At the PBEsol level, Zn4SSeTe2 [R3m] shows an orientationally averaged effective hole mass (harmonic average) of 0.202 m₀.
At the PBEsol level, monoclinic rubidium tantalate (+1.2% strain applied along the [010] axis) (remark: doubtful) shows an orientationally averaged effective hole mass (harmonic average) of 5.284 m₀.
According to PBE, Cs2AgBiIBr5 [I4mm] (at 6 GPa) has an orientationally averaged effective hole mass (harmonic average) of 0.275 m₀.
According to TASK, GaAl2As3 [I-4m2] (+2% uniaxial strain along [001]) has an orientationally averaged effective hole mass (harmonic average) of 0.249 m₀.
According to PBE, Cu4SiCO6 [C2] (remark: doubtful) has an orientationally averaged effective hole mass (harmonic average) of 3.251 m₀.
According to PBE, Ba3Ti2SnO9 [Cmmm] (+1.12% shear strain between [010] and [100]) (remark: doubtful) has an orientationally averaged effective hole mass (harmonic average) of 1.251 m₀.
At the LDA level, yttrium niobate [P-4m2] shows an orientationally averaged effective hole mass (harmonic average) of 1.441 m₀.
At the GFN1-xTB (tight binding) level, rutile (titania) (12 GPa) shows an orientationally averaged effective hole mass (harmonic average) of 0.805 m₀. When TiO2 (anatase, I41/amd) at ambient pressure is measured, the hole mass is 0.8 m_e (298 K).
According to GLLB-SC, YScGaN3 [Imm2] (10 GPa) has an orientationally averaged effective hole mass (harmonic average) of 0.591 m₀.
At the PBE+D3(BJ) level, Bi4S3Te3 [R3m] (+2% strain applied along the [1-100] axis) (remark: doubtful: the gap is so narrow that the bands may be inverted) shows an orientationally averaged effective hole mass (harmonic average) of 0.477 m₀.
According to PBE, Mg7SeTe6 [R-3m] (+2.4% biaxial strain in the (0001) plane, other dimensions held) has an orientationally averaged effective hole mass (harmonic average) of 0.264 m₀, an E_strained − E_unstrained of 10.17 meV/atom and an average in-plane normal stress (+ tensile, − compressive) of 2.519 GPa.
At the rev-vdW-DF2 level, Ba2ScNbO6 [Pmm2] (under biaxial strain of +2.4% in the (010) plane, other dimensions fixed) shows an orientationally averaged effective hole mass (harmonic average) of 1.783 m₀.
According to LDA, Mn2ZrTiO6 [R3] (remark: not the ground state; doubtful) has an orientationally averaged effective hole mass (harmonic average) of 2.711 m₀.
According to r2SCAN, Al4Sb3As [P-43m] has an orientationally averaged effective hole mass (harmonic average) of 0.208 m₀.
At the GLLB-SC level, Al3SbAs2 [P3m1] (biaxially strained by -1.5% in the (0001) plane) shows an orientationally averaged effective hole mass (harmonic average) of 0.267 m₀.
At the r²SCAN+D4 level, dimagnesium carbide [Fm-3m] (remark: doubtful) shows an orientationally averaged effective hole mass (harmonic average) of 0.387 m₀.
According to PBE+D3(BJ), lithium tetrabromogallate [Cmmm] has an orientationally averaged effective hole mass (harmonic average) of 1.087 m₀.
According to PBE, Li2AgAlN2 [Pmn21] has an orientationally averaged effective hole mass (harmonic average) of 1.761 m₀.
According to revTPSS, CsRbPtI6 [F-43m] (biaxially strained by -2.4% in the (111) plane) (remark: doubtful) has an orientationally averaged effective hole mass (harmonic average) of 0.816 m₀.
At the PBEsol level, rock salt rubidium iodide shows an orientationally averaged effective hole mass (harmonic average) of 1.054 m₀.
At the BLYP level, Sr4PtO6 [R-3c] (+2% strain applied along the [1-100] axis) (remark: doubtful) shows an orientationally averaged effective hole mass (harmonic average) of 3.003 m₀.
According to PBE+D3(BJ), AlB3N4 [Imm2] (3 GPa) (remark: doubtful) has an orientationally averaged effective hole mass (harmonic average) of 1.165 m₀.
According to mBJ, Pb8S3Se5 [Pm] (under biaxial strain of +1.6% in the (001) plane, other dimensions fixed) (remark: doubtful) has an orientationally averaged effective hole mass (harmonic average) of 0.203 m₀.
At the PBE level, CuCrAsCl [R3m] shows an orientationally averaged effective hole mass (harmonic average) of 1.016 m₀ and a max. atomic spin moment ms of 3.035 μB.
According to LDA, YScInN3 [P3m1] (remark: doubtful) has an orientationally averaged effective hole mass (harmonic average) of 0.404 m₀.
At the PBE level, HfSi2O6 [C222] (strained +5.4% in shear between [100] and [010]) (remark: doubtful) shows an orientationally averaged effective hole mass (harmonic average) of 2.250 m₀.
According to PBE, InGaAl8As10 [Cm] has an orientationally averaged effective hole mass (harmonic average) of 0.212 m₀.
According to PBE, Hf3ZrO8 [P-4m2] (+2% biaxial strain in the (100) plane) has an orientationally averaged effective hole mass (harmonic average) of 1.303 m₀, an E_strained − E_unstrained of 6.115 meV/atom and an average in-plane normal stress (+ tensile, − compressive) of 4.321 GPa.
At the LDA level, SiCO4 [C2221] shows an orientationally averaged effective hole mass (harmonic average) of 1.968 m₀.
At the vdW-DF level, Sr2ScTaO6 [Amm2] (remark: doubtful) shows an orientationally averaged effective hole mass (harmonic average) of 1.504 m₀.
At the rev-vdW-DF2 level, PHF2 [P212121] (remark: doubtful) shows an orientationally averaged effective hole mass (harmonic average) of 1.568 m₀.
At the r2SCAN level, LuGaAl2O6 [C2/m] (remark: doubtful) shows an orientationally averaged effective hole mass (harmonic average) of 1.939 m₀.